{"compound": "LaAuS2", "space_group": "C2/m", "system": "(010)-oriented surface, t_film = 11.5 Å", "method": "HSE03", "calculated minimum direct energy gap [eV]": 2.334}
{"compound": "Zr5Sn3Si", "space_group": "P6_3/mcm", "system": "Ga_Si defect, substituted fraction x = 1/4", "method": "HSE06", "density of states N(E) averaged over approximately E_F ± 0.4 eV [states/eV per atom]": 0.473}
{"compound": "Rh2B", "space_group": "Pnma", "system": "(010) surface, 7.5 Å film", "method": "r2SCAN+D3(BJ)", "work function Φ [eV]": 4.89}
{"compound": "P4SeS5", "space_group": "P1", "method": "PBE0-1/3", "calculated energy band gap [eV]": 4.37}
{"compound": "CaRhIrSn2", "space_group": "P4/nmm", "method": "PBEsol", "density of states N(E) averaged over approximately E_F ± 0.4 eV [states/eV per atom]": 0.514}
{"compound": "YS (yttrium monosulfide)", "system": "(001) film, t ≈ 11 Å, outermost Y atoms replaced with Lu", "method": "PBEsol", "work function Φ [eV]": 2.54}
{"compound": "BaZrO3 (BZO)", "space_group": "R-3c", "system": "(10-10)-oriented surface, t_film = 6.8 Å", "method": "HSE06", "electron affinity [eV]": 1.23}
{"compound": "HfZrTiNi4As4", "space_group": "Pm", "method": "AM05", "remark": "doubtful: the average over energy may be far from the value at the Fermi level itself, and can even change the other way", "density of states N(E) averaged over approximately E_F ± 0.4 eV [states/eV per atom]": 0.419}
{"compound": "Zr2Ge", "space_group": "I4/mcm", "method": "AM05", "density of states N(E) averaged over approximately E_F ± 0.4 eV [states/eV per atom]": 0.597}
{"compound": "Zr2Si (dizirconium silicide)", "space_group": "P-62m", "method": "r2SCAN", "mass density [g/cm³]": 5.877, "mean nearest-neighbor separation [Å]": 2.787, "lattice parameter a [Å]": 7.382, "c [Å]": 3.782, "mean Zr–neighbor distance (11 nearest neighbors) [Å]": 3.060, "lab value": "Zr2Si (C16, I4/mcm): density 6 g/cm³"}
{"compound": "Cd3Zn2SeTe4", "space_group": "Imm2", "method": "PET-MAD-S 1.6 (machine-learned potential)", "polycrystalline shear modulus in the Voigt-Reuss-Hill approximation [GPa]": 17.53, "VRH Young's modulus [GPa]": 46.31, "ν_H": 0.320, "polycrystalline longitudinal sound velocity [km/s]": 3.429, "polycrystalline shear wave velocity [km/s]": 1.763, "Debye temperature from elastic constants [K]": 186.9}
{"compound": "SrCu3Si2", "space_group": "P6_3/mmc", "system": "As_Si defect, substituted fraction x = 1/12", "method": "r2SCAN+rVV10", "remark": "doubtful: it includes the strain energy of another functional's geometry", "substitution energy [eV]": -0.47}